Computed values

MgScS₂I [I4̄m2, No. 119] ((001) biaxial strain, ε∥ = +1.5%, ε⊥ = 0) was studied in GGA-PBEsol, where its strain-induced change in total energy equals 3.511 meV per atom and its direction-averaged in-plane stress σip (positive for tension) equals 1.467 GPa. CeRu2Si2 [I4/mmm] (-2% uniaxial strain along [100]) was studied in PET-OMat-S (machine-learned potential), where its strain-induced change in total energy equals 3.320 meV per atom and its uniaxial stress σ (positive in tension) equals -3.053 GPa. Cr₆CdGe [Pm3̄, No. 200] (-0.8% biaxial strain parallel to (001)) was studied in MACE-MPA-0 (machine-learned potential), where its strain-induced change in total energy equals 1.619 meV per atom and its direction-averaged in-plane stress σip (positive for tension) equals -2.607 GPa. Within PET-OMat-S (machine-learned potential), Pt3Ag [Cmmm] (-0.5% uniaxial strain along [001]) is found to have a strain-induced change in total energy of 0.281 meV per atom and a uniaxial stress σ (positive in tension) of -1.163 GPa.